Calculated properties

## Pd3AuSn6(11-20) surface (R-3m), 8.8 Å film
TM results
remark: doubtful
DOS near EF (about ±0.2 eV): 0.450 states/eV per atom

## EuGa2Al2(100) surface (I4/mmm), 4.2 Å film
PBEsol+SOC results
DOS near EF (about ±0.2 eV): 1.276 states/eV per atom
largest local spin magnetic moment μ_spin: 6.555 μ_B
maximum absolute local orbital moment: 0.368 μ_B

## Y2InN (Cmcm), (001) surface, 12.0 Å film
HISS results
DOS near EF (about ±0.2 eV): 0.458 states/eV per atom

## RuPdGa2(110) surface (Fm-3m), 4.3 Å film
DFT-LDA results
DOS near EF (about ±0.2 eV): 0.577 states/eV per atom

## PdAuAl4(101) surface (P4/mmm), 6.9 Å film
DFT-LDA results
DOS near EF (about ±0.2 eV): 0.544 states/eV per atom

## PtAu8 (I4/mmm)
EV93 results
DOS near EF (about ±0.2 eV): 0.290 states/eV per atom

## Co2Ni, (001)-oriented film, about 10 Å thick ({100} on the underlying cubic axes), with Rh for the outermost Co
r²SCAN results
remark: doubtful
DOS near EF (about ±0.2 eV): 0.902 states/eV per atom
spin polarization P close to the Fermi level: -73.24 %

## La2Y3(10-11) surface (R-3m), 9.3 Å film
HSE results
DOS near EF (about ±0.2 eV): 1.302 states/eV per atom

## Zr3NbBi (C2/m)
OFR2 results
DOS near EF (about ±0.2 eV): 0.872 states/eV per atom

## SrCa5Zn4 (P4/mmm), (110) surface, 10.4 Å film
r²SCAN results
remark: doubtful
DOS near EF (about ±0.2 eV): 0.915 states/eV per atom

## Co2CuSn4(10-11) surface (R-3m), 7.0 Å film
GGA-PBEsol results
DOS near EF (about ±0.2 eV): 0.743 states/eV per atom

## Hf2TlC(10-10) surface (P6_3/mmc), 14.3 Å film
r²SCAN results
DOS near EF (about ±0.2 eV): 0.439 states/eV per atom

## MnCo3Ga2(010) surface (Cmmm), 5.9 Å film
HSE results
remark: doubtful: the cells may be in different spin or electronic states, so their differences needn't come from the stated change
DOS near EF (about ±0.2 eV): 0.214 states/eV per atom
spin polarization P close to the Fermi level: 11.78 %

## RhCoP(100) surface (P4/nmm), 8.7 Å film
r²SCAN+rVV10 results
DOS near EF (about ±0.2 eV): 0.927 states/eV per atom

## η-AuSn4 (Ccce), (010) surface, 17.6 Å film
r²SCAN results
remark: doubtful
DOS near EF (about ±0.2 eV): 0.488 states/eV per atom

## La2Ni2Ga (C2/c), (010) surface, 8.2 Å film
GGA-PBEsol results
DOS near EF (about ±0.2 eV): 0.804 states/eV per atom

## RhPt2B(100) surface (Pmmn), 4.2 Å film
GGA-PBEsol results
DOS near EF (about ±0.2 eV): 1.306 states/eV per atom

## CrMoAs2(110) surface (Pmc2_1), 11.6 Å film
GGA-PBEsol results
DOS near EF (about ±0.2 eV): 0.775 states/eV per atom
spin polarization P close to the Fermi level: 10.15 %
largest local spin magnetic moment μ_spin: 1.729 μ_B

## WMoPt4(110) surface (P4/mmm), 5.8 Å film
rev-vdW-DF2 results
DOS near EF (about ±0.2 eV): 0.983 states/eV per atom

## FeAl6Ge2 (P-62m), (10-10) surface, 5.8 Å film
r²SCAN results
DOS near EF (about ±0.2 eV): 0.315 states/eV per atom

## K2NbCl2Br4(110) surface (C2/m), 11.7 Å film
r²SCAN results
DOS near EF (about ±0.2 eV): 1.206 states/eV per atom

## ScHf5C6, (010)-oriented film, about 10 Å thick ({110} on the underlying cubic axes)
SCAN+rVV10 results
DOS near EF (about ±0.2 eV): 0.355 states/eV per atom

## Hf2NiAsP(10-10) surface (P6_3/mmc), 13.0 Å film
r²SCAN+rVV10 results
DOS near EF (about ±0.2 eV): 0.321 states/eV per atom

## MoCoP(100) surface (Pnma), 5.7 Å film
HSE results
DOS near EF (about ±0.2 eV): 0.494 states/eV per atom